First-principles data

ZnAl$_{2}$ in I4/mmm by DFT (r2SCAN) -> field gradient Vzz (Zn) -1.44 ×10²¹ V/m², field gradient's asymmetry (Zn) 0.00, quadrupole coupling size (Zn) 4.24 MHz, highest NQR line (Zn) 1.27 MHz, field gradient Vzz (Al) 0.18 ×10²¹ V/m², field gradient's asymmetry (Al) 0.00